Crystal  Symmetry  Case  Functional  Remark  Height of the crossing point above the initial-state minimum in the configuration coordinate diagram, hole capture at q = -1 [eV]
InGaZnO4  No. 10  (V_O–V_Ga) defect complex, with its cations ordered, on the O site with 2 Ga + 2 Zn neighbours at a mean 1.99 Å, net spin 1 μB at charge 0 and 0 μB at charge -1  r2SCAN  from an extrapolated curve; such barriers missed their lab check, and real ones can be far lower  0.01